{"compound": "bare Ru(10-10) surface", "system": "reaction MoF6 → MoF5* + F*, slab cell with a surface area of 0.92 nm²", "method": "optB88-vdW//r²SCAN+rVV10", "remark": "not checked against measurements; its electronic state is in doubt; r2SCAN+rVV10's magnetism here may be an artefact", "energy of the adsorbed products relative to the separated reactants, with surface annealing [eV]": -3.30}
{"compound": "bare W(110) surface", "system": "reaction Al(iBu)3 → C12H26Al* + H* (by C-H scission; Al(iBu)3 = triisobutylaluminium) at a full inhibitor layer of butanethiol (bound by BuSH → C4H9S* + ½ H2; 6.1 per nm²), less one molecule per cell,, slab cell with a surface area of 1.48 nm²", "method": "optB88-vdW//r²SCAN+rVV10", "remark": "not checked against measurements; the reference layer relaxed to a lower form", "reaction energy with the products still adsorbed, referenced to the separated reactants [eV]": -0.09}
{"compound": "bare Mo(110) surface", "system": "reaction C6H5S* + H2 → PhSH + H* at a full inhibitor layer of benzenethiol (bound by PhSH → C6H5S* + ½ H2; 2.0 per nm²), slab cell with a surface area of 1.54 nm²", "method": "r²SCAN+rVV10", "remark": "this method missed its lab check on layers' densities and losses", "reaction energy to the fully separated products, referenced to the separated reactants [eV]": 4.03}
{"compound": "bare Pt(111)", "system": "reaction Ru(tmm)(CO)3 → C7H5O3Ru* + H* (by C-H scission; Ru(tmm)(CO)3 = tricarbonyl(trimethylenemethane)ruthenium) at a full inhibitor layer of pyridine (bound by pyridine → C5H4N* + ½ H2; 4.2 per nm²), less one molecule per cell,, 1.67 nm² cell", "method": "optB88-vdW//r²SCAN+rVV10", "remark": "not checked against measurements; the inhibitors move aside, over an unknown barrier", "reaction energy with the products still adsorbed, referenced to the separated reactants [eV]": -1.03}
{"compound": "amorphous HfO2 with 6.7 OH per nm²", "system": "reaction HfCl4 → HfCl3* + Cl* at a full inhibitor layer of dichlorodimethylsilane (bound by SiMe2Cl2 + H* → SiC2H6Cl* + HCl; 3.3 per nm²), 1.19 nm² cell", "method": "optB88-vdW//r²SCAN+rVV10", "remark": "not checked against measurements; one patch of a glass that a learned potential made", "reaction energy with the products still adsorbed, referenced to the separated reactants [eV]": 0.95}
{"compound": "β-Si3N4(0001) with 6.0 OH and 6.0 NH per nm², carrying the product of O-H* + Ru(PhEt)(Et-chd) → O-Ru(PhEt)(Et-chd·H)*", "system": "reaction Ru(PhEt)(Et-chd·H)* + H2 → RuH(PhEt)* + Et-chd·H2, slab cell with a surface area of 1.50 nm²", "method": "r²SCAN+rVV10", "remark": "not checked against measurements; the slab has a lower form", "reaction energy with the products still adsorbed, referenced to the separated reactants [eV]": 0.65, "reaction energy to the fully separated products, referenced to the separated reactants [eV]": 0.70, "product desorption energy [eV]": 0.05}
{"compound": "amorphous SiO2 surface with an OH density of 4.1 nm⁻²", "system": "reaction [C6H6O3P]* + Ru(tmm)(CO)3 → [C6H6O3P]Ru(tmm)(CO)2* + CO (Ru(tmm)(CO)3 = tricarbonyl(trimethylenemethane)ruthenium) at a full inhibitor layer of phenylphosphonic acid (bound by PhPO3H2 + OH* → PC6H6O3* + H2O; 3.4 per nm²), less one molecule per cell,, slab cell with a surface area of 1.45 nm²", "method": "r²SCAN+rVV10", "remark": "not checked against measurements; one patch of a glass that a learned potential made; the slab has a lower form", "reaction energy with the products still adsorbed, referenced to the separated reactants [eV]": 0.39, "reaction energy to the fully separated products, referenced to the separated reactants [eV]": 0.55}
{"compound": "Si(100)-(2×1) with two H per dimer, one on each dimer atom", "system": "reaction MoO2(acac)2 → MoO2(acac)* + acac* (opening one of the surface's Si-Si bonds; MoO2(acac)2 = bis(acetylacetonato)dioxomolybdenum), slab cell with a surface area of 2.36 nm²", "method": "ωB97M-V//r²SCAN+rVV10", "remark": "not checked against measurements", "reaction energy with the products still adsorbed, referenced to the separated reactants [eV]": -1.10}
{"compound": "pristine (100) surface of TiN", "system": "reaction SiMe2(C2H4CF3)(NMe2) → C7H15F3NSi* + H* (by C-H scission, with the H going to the surface's N; SiMe2(C2H4CF3)(NMe2) = (dimethylamino)dimethyl(3,3,3-trifluoropropyl)silane), slab cell with a surface area of 1.16 nm²", "method": "RPBE//r²SCAN+rVV10", "remark": "not checked against measurements", "energy of the adsorbed products relative to the separated reactants, with surface annealing [eV]": 2.22}
{"compound": "pristine (110) surface of NiAl", "system": "reaction Ru(tmm)(CO)3 → Ru(tmm)(CO)2* + CO* (Ru(tmm)(CO)3 = tricarbonyl(trimethylenemethane)ruthenium), slab cell with a surface area of 0.92 nm²", "method": "r²SCAN+rVV10", "remark": "not checked against measurements", "energy of the adsorbed products relative to the separated reactants, with surface annealing [eV]": -2.06}
{"compound": "bare Cu(111) surface", "system": "reaction Si(OH)(OtBu)3 → Si(OtBu)3* + OH* (Si(OH)(OtBu)3 = tris(tert-butoxy)(hydroxy)silane), slab cell with a surface area of 1.48 nm²", "method": "optB88-vdW//r²SCAN+rVV10", "remark": "not checked against measurements", "energy of the adsorbed products relative to the separated reactants, with surface annealing [eV]": -0.04}
{"compound": "disordered RuO2 layer on Ru(0001), with 3.8 OH per nm² (a model of ruthenium's native oxide)", "system": "reaction O-H* + Ru(EtCp)2 → O-Ru(EtCp)* + EtCpH (Ru(EtCp)2 = bis(ethylcyclopentadienyl)ruthenium) at a full inhibitor layer of bis(dimethylamino)dimethylsilane (bound by SiMe2(NMe2)2 + H* → SiC4H12N* + C2H7N; 1.9 per nm²), slab cell with a surface area of 1.57 nm²", "method": "rev-vdW-DF2//r²SCAN+rVV10", "remark": "not checked against measurements; its electronic state is in doubt; one patch of a glass that a learned potential made", "reaction energy to the fully separated products, referenced to the separated reactants [eV]": 1.42}